Computed values

polar orthorhombic (Pca21) Hf0.5Zr0.5O2 with Sr on 3.12% of the cation sites and compensating vacancies on 1.56% of the O sites, (001) film at 0% biaxial strain, one quasi-random Zr16Hf15SrO63 cell, single domain, axis 1 the long one and 3 along the polarization as counted from fluorite
functional: DFT (LDA)
remark: not checked against measurements
d33,f (clamped film, out-of-plane): -4.33 pm/V

bare AlN(10-10), C atom (in C2H5O; bonded to 3 H and C) of reacted EtOH (split into C2H5O (on Al) and H (on N)), coverage 1.08 per nm²
functional: r2SCAN ΔSCF on r2SCAN+rVV10 geometries
remark: its lab check passed, but had no case like this; other products may be lower
C 1s binding energy (referenced to the vacuum level of the adsorbate-free surface, calibrated to one measured line): 289.75 eV